{"compound": "Cd4SbB3O10", "space_group": "Cm", "method": "PBE", "reciprocal of the direction-averaged inverse hole effective mass [m_0]": 2.631}
{"compound": "GeO2", "space_group": "C2221", "method": "PBEsol", "remark": "doubtful", "reciprocal of the direction-averaged inverse hole effective mass [m_0]": 4.243}
{"compound": "ordered Cd0.5Mg0.5O", "space_group": "R-3m", "method": "PW91", "remark": "doubtful", "reciprocal of the direction-averaged inverse hole effective mass [m_0]": 1.268}
{"compound": "GeSb2Se4", "space_group": "R3m", "method": "PBE", "remark": "doubtful: the gap is so narrow that the bands may be inverted", "reciprocal of the direction-averaged inverse hole effective mass [m_0]": 0.148}
{"compound": "ordered SnS0.5Se1.5", "system": "free-standing 2D crystal", "method": "LDA", "reciprocal of the direction-averaged inverse hole effective mass [m_0]": 0.364}
{"compound": "NaLaHfSnO6", "space_group": "I-4", "system": "uniaxially strained by +0.8% along [110]", "method": "MS2", "remark": "doubtful", "reciprocal of the direction-averaged inverse hole effective mass [m_0]": 1.835}
{"compound": "β-Ge3N4", "system": "uniaxially strained by +3% along [0001]", "method": "MS2", "reciprocal of the direction-averaged inverse hole effective mass [m_0]": 1.500}
{"compound": "wurtzite CdS", "space_group": "P63mc", "system": "under +2.25% shear between [11-20] and [0001]", "method": "r2SCAN", "reciprocal of the direction-averaged inverse hole effective mass [m_0]": 0.411, "E(ε) − E(0) [meV atom⁻¹]": 0.590, "shear stress component [GPa]": 0.330, "experiment": "unstrained CdS (P63mc): hole mass 0.8 m_e (300 K)"}